compound & system & functional & remark & energy change on moving the impurity to this site from an equivalent site 4.6 Å below the surface [eV] \\
\hline
single P-for-Zr substitution 1.1 Å under the terminating Si plane of ZrSi2(021) & axes c < a < b, P relaxes off the site & rev-vdW-DF2 & this method missed its lab check on pure metals; a whole plane shifted sideways, so it may depend on the slab's size; metastable, as a structure with a displaced host atom lies lower; reference state: metastable, as a structure with a displaced host atom lies lower & -0.87 \\